Formula; Case; Functional; Remark; Result
low-density amorphous InGaZnO4 (5.53 g/cm³); O atom (bonded to 1 In and 2 Ga at 1.88 to 2.18 Å), defect-free, melt-quenched sample 6; r²SCAN with semicore states; "such values missed their lab check; a learned potential made the glass"; ¹⁷O quadrupolar coupling constant C_Q 3.97 MHz
amorphous InZnO_x (In/Zn = 1/3); "O atom (bonded to 1 In and 3 Zn; 3.99 Å from the defect) at interstitial H (charge -1; as H on metal; nearest metals Zn at 1.7 Å, Zn at 1.7 Å, In at 2.6 Å, Zn at 2.8 Å and Zn at 3.0 Å)"; LAK on r²SCAN geometries; "such values missed their lab check; a learned potential made the glass; usually not the lowest form at this charge; includes a lasting rearrangement of the glass"; ¹⁷O quadrupolar coupling constant C_Q -1.17 MHz
amorphous phase of In-Ga-Zn-O with 2:2:1 cation stoichiometry; "O atom (bonded to 1 In, 1 Ga and 1 Zn; 3.80 Å from the defect) at interstitial H (charge -1; as a hydroxyl; nearest metals Ga at 2.4 Å, In at 2.6 Å, In at 2.6 Å, In at 2.6 Å and In at 2.9 Å)"; r2SCAN meta-GGA; "such values missed their lab check; a learned potential made the glass; it may ionize in a larger cell; metals trap two of the electrons, and in HSE06 such forms are almost never as stable as charge +1"; "¹⁷O quadrupolar coupling constant C_Q 5.97 MHz; EFG asymmetry parameter η 0.28"
amorphous In-Ga-Zn oxide (In:Ga:Zn = 3:1:2); "O atom (bonded to 3 In and 1 Zn; 3.58 Å from the defect) at an O vacancy holding one H (charge -1; as H on metal; the missing O was bonded to 3 In and 1 Zn; nearest metals Zn at 1.7 Å, In at 2.1 Å, In at 2.4 Å, In at 2.5 Å and In at 3.5 Å)"; HSE06 on r²SCAN geometries; "such values missed their lab check; a learned potential made the glass; it may ionize in a larger cell; metals trap two of the electrons, and in HSE06 such forms are almost never as stable as charge +1; the sign means little, as η is near 1"; ¹⁷O quadrupolar coupling constant C_Q -1.26 MHz
amorphous phase of In-Ga-Zn-O with 1:1:2 cation stoichiometry; O atom (bonded to 1 Ga and 2 Zn at 1.81 to 1.93 Å), defect-free, melt-quenched sample 6; HSE06 on r²SCAN geometries; "such values missed their lab check; a learned potential made the glass"; ¹⁷O quadrupolar coupling constant C_Q 4.57 MHz
amorphous phase of In-Ga-Zn-O with 4:2:3 cation stoichiometry; "O atom (bonded to 1 In and 2 Ga; 3.16 Å from the defect) at an O vacancy holding two H (charge 0; as two H on metals; the missing O was bonded to 2 In and 2 Ga; nearest metals Ga at 1.7 Å, Ga at 2.2 Å, In at 2.4 Å, In at 2.4 Å and Zn at 3.6 Å)"; r2SCAN meta-GGA; "such values missed their lab check; a learned potential made the glass"; "¹⁷O quadrupolar coupling constant C_Q 5.99 MHz; EFG asymmetry parameter η 0.19"
amorphous InZnO_x (In/Zn = 5/1); O atom (bonded to 4 In at 2.05 to 2.40 Å), defect-free, melt-quenched sample 2; HSE06 on r²SCAN geometries; "such values missed their lab check; a learned potential made the glass"; ¹⁷O quadrupolar coupling constant C_Q -2.64 MHz
amorphous In-Ga-Zn oxide (In:Ga:Zn = 1:3:2); "O atom (bonded to 2 In and 1 Ga; to 2 In, 1 Ga and 1 Zn without the defect; 3.05 Å from the defect) at interstitial H (charge +1; as a hydroxyl; nearest metals Ga at 2.5 Å, Ga at 2.6 Å, In at 2.9 Å, In at 3.3 Å and Zn at 3.5 Å)"; HSE06 on r²SCAN geometries; "such values missed their lab check; a learned potential made the glass"; ¹⁷O quadrupolar coupling constant C_Q 5.26 MHz
amorphous InGaO_x (In/Ga = 1/2); "O atom (bonded to 1 In and 2 Ga; to 2 In and 2 Ga without the defect; 3.92 Å from the defect) at an O vacancy (charge +2; the missing O was bonded to 1 In and 2 Ga; nearest metals Ga at 1.7 Å, Ga at 1.9 Å, In at 2.2 Å, In at 3.2 Å and Ga at 3.5 Å)"; HSE06 on r²SCAN geometries; "such values missed their lab check; a learned potential made the glass"; ¹⁷O quadrupolar coupling constant C_Q 4.83 MHz
amorphous phase of In-Ga-Zn-O with 1:1:4 cation stoichiometry; "O atom (bonded to 2 In and 2 Zn; 3.49 Å from the defect) at an O vacancy holding one H (charge -1; as H on metal; the missing O was bonded to 1 Ga and 2 Zn; nearest metals Zn at 1.6 Å, Zn at 1.7 Å, Zn at 2.1 Å, Zn at 2.2 Å and Zn at 3.3 Å)"; LAK on r²SCAN geometries; "such values missed their lab check; a learned potential made the glass; it may ionize in a larger cell; metals trap two of the electrons, and in HSE06 such forms are almost never as stable as charge +1; includes a lasting rearrangement of the glass"; ¹⁷O quadrupolar coupling constant C_Q -1.83 MHz
amorphous phase of In-Ga-Zn-O with 2:1:2 cation stoichiometry; "O atom (bonded to 3 In and 1 Ga; 3.00 Å from the defect) at an O vacancy (charge +2; the missing O was bonded to 2 In, 1 Ga and 1 Zn; nearest metals Zn at 2.0 Å, Ga at 2.4 Å, In at 2.4 Å, In at 2.4 Å and Zn at 3.2 Å)"; r2SCAN meta-GGA; "such values missed their lab check; a learned potential made the glass; includes a lasting rearrangement of the glass"; "¹⁷O quadrupolar coupling constant C_Q -0.86 MHz; EFG asymmetry parameter η 0.88"
amorphous phase of In-Ga-Zn-O with 10:1:1 cation stoichiometry; "O atom (bonded to 3 In; 2.93 Å from the defect) at interstitial H (charge -1; as a hydroxyl; nearest metals In at 2.6 Å, Zn at 2.6 Å, In at 2.7 Å, In at 2.8 Å and Zn at 2.9 Å)"; LAK on r²SCAN geometries; "such values missed their lab check; a learned potential made the glass; it may ionize in a larger cell; metals trap two of the electrons, and in HSE06 such forms are almost never as stable as charge +1; the sign means little, as η is near 1"; ¹⁷O quadrupolar coupling constant C_Q 2.91 MHz